A neutral H-site vacancy in β-HCoO<sub>2</sub> (supercell size: 64 atoms) was studied in r2SCAN (remark: doubtful: the cell's symmetry or starting geometry may have kept it from a lower structure), where its mean outward relaxation of the nearest neighbours around the defect equals 0.074 Å and its maximum change in position of a host atom equals 0.076 Å.